Computed values

r2SCAN ΔSCF predicts that an O atom (neighbours Ga at 1.83 Å (which has 4 O), Zn at 1.93 Å (4 O), Zn at 1.94 Å (4 O); 2.43 Å from the defect) at interstitial H (charge -1; as H on metal; nearest metals Ga at 1.6 Å, In at 2.5 Å, In at 2.5 Å, Zn at 2.6 Å and Ga at 2.6 Å) in amorphous InGaZnO4 of low density (5.53 g/cm³) (remark: not checked against measurements; a learned potential made the glass; usually not the lowest form at this charge; without the cell's charged background, about 0.2 eV higher per unit of positive charge) has an O 1s binding energy relative to the average for oxygen in the defect-free film of -0.63 eV.
r2SCAN ΔSCF on r2SCAN+rVV10 geometries predicts that an O atom (in C5HF6O2; bonded to C) of reacted hexafluoroacetylacetone (enol) (split into C5HF6O2 (on Si) and H (on O)) on surface of dried amorphous SiO2, with exposed Si atoms under strain and 1.4 free OH per square nanometre (adsorption density 0.69 nm⁻²) (remark: not checked against measurements; one small patch, and a learned potential made the glass; the surface is metastable, as it has a lower form; other products may be lower) has a core-level O 1s binding-energy shift (relative to O bonded to C in gaseous Hhfac) of -1.05 eV, an initial-state part of the O 1s shift (relative to O bonded to C in gaseous Hhfac) of -0.33 eV and a final-state (screening) part of the O 1s shift (relative to O bonded to C in gaseous Hhfac) of -0.72 eV.
HSE06 ΔSCF predicts that an O atom (bonded to 1 H at 0.97 Å, 1 Al at 1.94 Å, 1 Cu at 2.09 Å and 1 Ga at 2.10 Å; bonded to the added H and Cu; 0.7 Å into the amorphous InGaZnO4 from the interface) at Cu on Ga's site with added H (charge 0; spin moment 1 μB; 1.6 Å into the amorphous InGaZnO4 from the interface) in a stack of amorphous Al2O3 on amorphous InGaZnO4 (remark: atoms' shifts narrowly missed their lab check; one small model of the interface; the mean of any spin-split line) has an O 1s core-electron binding energy shift (ΔCEBE), zeroed at the interior average of the amorphous InGaZnO4 film without the defect of 1.36 eV.
r2SCAN ΔSCF gives an O atom (neighbours Ga at 1.87 Å (which has 4 O), Zn at 1.97 Å (4 O), Zn at 1.97 Å (4 O), Zn at 2.25 Å (5 O)) in amorphous multicomponent oxide with In, Ga and Zn cations in a mole ratio of 1:3:6 (no defects, quench #2) (remark: not checked against measurements; a learned potential made the glass) an O 1s binding energy relative to the average for oxygen in the defect-free film of -0.22 eV.
r2SCAN ΔSCF on HSE06 geometries gives an O atom (bonded to 2 Si at 1.61 to 1.68 Å with an angle of 134°; 3.3 Å from the defect's centre; 0.8 Å into the amorphous SiO2 from the interface) at a Si dangling bond (backed by three Si) (charge -1; 0.6 Å into the Si from the interface) in a stack of structural model 3 of SiO2 on (001)-oriented Si (remark: atoms' shifts narrowly missed their lab check; one small model of the interface) an O 1s core-electron binding energy shift (ΔCEBE), zeroed at the interior average of the amorphous SiO2 film without the defect of -1.68 eV.
LAK ΔSCF on r2SCAN geometries predicts that an O atom (neighbours Zn at 1.94 Å (which has 5 O), In at 2.00 Å (5 O), In at 2.08 Å (5 O); 3.76 Å from the defect) at interstitial H (charge -1; as H on metal; nearest metals In at 1.7 Å, Zn at 2.4 Å, Zn at 2.4 Å, Zn at 2.5 Å and In at 2.8 Å) in amorphous multicomponent oxide with In, Ga and Zn cations in a mole ratio of 3:1:2 (remark: not checked against measurements; a learned potential made the glass; usually not the lowest form at this charge; without the cell's charged background, about 0.2 eV higher per unit of positive charge) has an O 1s binding energy relative to the average for oxygen in the defect-free film of -0.85 eV.
PBEsol ΔSCF on r2SCAN geometries predicts that interstitial C (C_i) in monoclinic gallium sesquioxide (charge +4, atom: O with 1 C at 1.29 Å and 1 Ga at 2.14 Å, 1.3 Å from the defect) (remark: such values missed their lab check) has an oxygen 1s core-electron binding energy minus its value at the same site in the defect-free lattice of 3.95 eV and an O 1s core-level binding energy shift relative to the average over O sites in the perfect crystal of 3.73 eV.
HSE06 ΔSCF gives an O atom (bonded to 2 Si at 1.61 to 1.63 Å with an angle of 126°; 3.3 Å from the defect's centre; 5.4 Å into the amorphous Si4O5N2 from the interface) at a Si dangling bond (backed by two N and one O) with added F (charge 0; 2.4 Å into the amorphous Si4O5N2 from the interface) in a stack of Si4O5N2 on (001) silicon (remark: atoms' shifts narrowly missed their lab check; one small model of the interface) an O 1s core-electron binding energy shift (ΔCEBE), zeroed at the interior average of the amorphous Si4O5N2 film without the defect of -0.18 eV.